DFT results

formula & space group & functional & mean phonon frequency (Zn) [cm-1] & mean phonon frequency (Ga) [cm-1] & mean phonon frequency (Se) [cm-1] & mean phonon frequency (S) [cm-1] \\
\hline
triclinic ZnGa₂Se₃S & #1 & DFT (r2SCAN) & 144 & 179 & 156 & 259 \\